DFT results

Q: What does rev-vdW-DF2 give for the bond-breaking step RuO$_3$* → RuO$_2$* + oxygen adatom on ruthenium (0001) with a preadsorbed CO density of 7.9 nm⁻² (surface cell area 1.02 nm²)?
A: The r(Ru···O) of the scissile bond in the transition structure is 2.22 angstrom, the magnitude of the imaginary frequency at the transition state in the rigid-slab approximation is 195 1/cm, the transition-state net Bader charge of the adsorbate is -0.97 e and the zero-point energy contribution to the forward activation barrier is -0.04 eV.